Computed values

Within r²SCAN, an In atom (with a share of the trapped electrons; neighbours O at 2.10, 2.20, 2.20 and 2.41 Å; nearest metal Zn at 2.58 Å; 4.55 Å from the defect) at interstitial H (charge -1; as a hydroxyl; nearest metals Zn at 2.4 Å, Zn at 2.5 Å, Zn at 2.7 Å, In at 3.2 Å and Ga at 3.3 Å) in low-density amorphous InGaZnO4 (5.53 g/cm³) (remark: not checked against measurements; a learned potential made the glass; it may ionize in a larger cell; metals trap two of the electrons, and in HSE06 such forms are almost never as stable as charge +1; includes a lasting rearrangement of the glass; without the cell's charged background, about 0.2 eV higher per unit of positive charge; with the core hole its sign may differ) is found to have an initial-state ΔBE(In 1s) vs. the In mean in the defect-free film of -0.05 eV and an In 1s BE shift (initial state only, same atom, defective minus pristine) of 0.16 eV.